DFT results

monoclinic LaB5O9 (space group #14); r2SCAN shifted to the HSE06 gap; photon energy hν at the 1 per micron onset of direct absorption 7.52 eV; calculated energy difference ΔE (absorption onset minus band gap) 0.06 eV; photon energy hν at the 10 per micron onset of direct absorption 7.87 eV; optical absorption coefficient for vertical transitions at a wavelength of 589 nm 0.00 per μm; ideal solar cell efficiency for a 0.5 μm thick absorber with direct absorption only 0.0 %
CuTiTeO6 (space group C2/c); r2SCAN+U; mean atoms-in-molecules (AIM) charge on Cu 1.35 e; mean atoms-in-molecules (AIM) charge on Ti 2.39 e; mean atoms-in-molecules (AIM) charge on Te 3.44 e; mean atoms-in-molecules (AIM) charge on O -1.20 e
monoclinic YNaRbF5 (space group #15); DFT (r2SCAN); valence-band separation E_v1 − E_v2 0.00 eV
monoclinic K2PtN4O8Cl2 (space group #14); DFT (r2SCAN); m_e* (DOS) 2.4 m0; effective conduction band density of states (300 K) 9.3e+19 cm^-3; E_CB2 − E_CB1 0.02 eV; effective mass (holes) 3.7 m0; density-of-states mass m_d* for holes 3.5 m0; valence-band effective DOS at 300 K 1.6e+20 cm^-3
Nb2PtS5 (space group C2/m); DFT (r2SCAN); heat of formation -1.0 eV atom⁻¹
tetragonal Al2ZnCu9 (space group #123); DFT (r2SCAN); Cu 3d PDOS at E_F (states/eV/Cu atom) 0.096; Zn 3d PDOS at E_F (states/eV/Zn atom) 0.008; Al 3p PDOS at E_F (states/eV/Al atom) 0.55
monoclinic Eu2P3O10 (space group #8); DFT (r2SCAN); elastic stiffness C46 -7.5 GPa
orthorhombic PbZnKRb (space group #38); DFT (r2SCAN); heat of formation -0.2 eV atom⁻¹
rhombohedral TiAg6Cl12 (space group #148); r2SCAN+rVV10; occupation n_4d per Ag atom 9.7; band center ε_4d − E_F of occupied Ag states -2.67 eV; occupation n_3d per Ti atom 2.4; occupation n_3p per Cl atom 5.5; band center ε_3p − E_F of occupied Cl states -3.06 eV
orthorhombic La5ON4 (space group #71); DFT (r2SCAN); spectral reflectance R(λ) at 450 nm 20 %; spectral reflectance R(λ) at 550 nm 19 %; spectral reflectance R(λ) at 633 nm 17 %; spectral reflectance R(λ) at 650 nm 16 %
orthorhombic CuAsTe2 (space group #62); r2SCAN+rVV10; density-of-states mass m_d* for holes 2.1 m0; valence-band effective DOS at 300 K 7.6e+19 cm^-3; valence-band separation E_v1 − E_v2 0.00 eV
tetragonal InYLa2N (space group #123); r2SCAN+rVV10; N quadrupolar coupling constant C_Q (absolute value) 0.537 MHz; highest zero-field quadrupole resonance frequency of the N nuclei 0.403 MHz
triclinic PaCoTe2 (space group #1); hybrid DFT (HSE06); calculated lowest direct bandgap 1.13 eV; calculated band gap including spin-orbit coupling 0.74 eV; calculated minimum vertical band gap in the presence of SOC 0.87 eV
orthorhombic Sn3ZnBa2 (space group #25); DFT (r2SCAN); imaginary part of the interband dielectric function at 3 eV 12; imaginary part of the interband dielectric function at 5 eV 6.4
orthorhombic In2IrRh (space group #47); DFT (r2SCAN); Rh 4d PDOS at E_F (states/eV/Rh atom) 0.36; Ir 5d PDOS at E_F (states/eV/Ir atom) 0.42; In 5s PDOS at E_F (states/eV/In atom) 0.019; In 5p PDOS at E_F (states/eV/In atom) 0.12
Co(PF6)2 (space group P-1); r2SCAN+U+rVV10; m_e* (DOS) 34 m0; effective conduction band density of states (300 K) 4.9e+21 cm^-3; energy distance to the next-lowest conduction band with the same spin orientation 1.02 eV; hole mass m_h along the layers 42 m0; density-of-states mass m_d* for holes 29 m0; valence-band effective DOS at 300 K 4e+21 cm^-3
trigonal FeNiTe (space group #164); r2SCAN+rVV10; abs(m_spin) on Ni (SOC) 0.45 μB; abs(m_spin) on Fe (SOC) 2.91 μB; net spin moment μ_S from a spin-orbit calculation 3.26 μB per formula unit
K3CeSc3Se8 (space group R-3m); r2SCAN+rVV10 shifted to the HSE06 gap; index of refraction at 589 nm for light polarized perpendicular to the c-axis 2.87; c-axis refractive index at 589 nm 2.37
Ca2Ge3O8 (space group C2/m); r2SCAN shifted to the HSE06 gap; photon energy hν at the 1 per micron onset of direct absorption 5.46 eV; calculated energy difference ΔE (absorption onset minus band gap) 0.40 eV; photon energy hν at the 10 per micron onset of direct absorption 6.37 eV; optical absorption coefficient for vertical transitions at a wavelength of 589 nm 0.00 per μm; ideal solar cell efficiency for a 0.5 μm thick absorber with direct absorption only 0.0 %
triclinic KAg2C2O6 (space group #2); DFT (r2SCAN); heat of formation -1.1 eV atom⁻¹
monoclinic Rh3FeSb8 (space group #10); DFT (r2SCAN); abs(m_spin) on Fe (SOC) 2.08 μB
monoclinic Mg2AgK3Cl9 (space group #12); r2SCAN+rVV10; separation of the two highest valence bands in the VBM spin channel 0.00 eV
hexagonal SnAuLa (space group #194); DFT (r2SCAN); N(E_F) with SOC 0.25 per eV per atom
monoclinic Lu2Si2O7 (space group #12); DFT (r2SCAN); effective hole mass along a direction 35° from the a axis 2.2 m0; m* of holes at 35° from the normal to (001) 5.0 m0; m*_h,b 6.1 m0